Calculated properties

[rev-vdW-DF2] CH3C(CH2)(CH3)NH2* → CH3C(CH)(CH3)NH2* + H* on Ru(0001): dTS(C-H), breaking bond = 1.64 Å, magnitude of the imaginary vibrational wavenumber at the saddle point, slab kept rigid = 804 cm⁻¹, net adsorbate charge at the transition state from Bader analysis = -0.24 e, ZPE correction to the forward barrier = -0.12 eV
[rev-vdW-DF2] cyclo[CCH2CH2CHCHCH2CH2CH]* + O* → cyclo[CCH2CH2CCHCH2CH2CH]* + OH* on Ir(211): dTS(C-H), breaking bond = 1.55 Å, H···O distance in the TS geometry (bond making) = 1.33 Å, magnitude of the imaginary vibrational wavenumber at the saddle point, slab kept rigid = 1652 cm⁻¹, net adsorbate charge at the transition state from Bader analysis = -0.86 e, ZPE correction to the forward barrier = -0.17 eV
[rev-vdW-DF2] dissociation of adsorbed cyclo[C(CH2CH3)CHCH(O)CHCHCH] into cyclo[C(CHCH3)CHCH(O)CHCHCH]* and H* on Mo(111): dTS(C-H), breaking bond = 1.59 Å, magnitude of the imaginary vibrational wavenumber at the saddle point, slab kept rigid = 781 cm⁻¹, net adsorbate charge at the transition state from Bader analysis = -1.79 e, ZPE correction to the forward barrier = -0.11 eV
[rev-vdW-DF2] the reaction CHCHCHCCHCHC* + O* → CCHCHCCHCHC* + OH* on Rh(211): dTS(C-H), breaking bond = 1.34 Å, H···O distance in the TS geometry (bond making) = 1.25 Å, magnitude of the imaginary vibrational wavenumber at the saddle point, slab kept rigid = 1373 cm⁻¹, net adsorbate charge at the transition state from Bader analysis = -1.38 e, ZPE correction to the forward barrier = -0.11 eV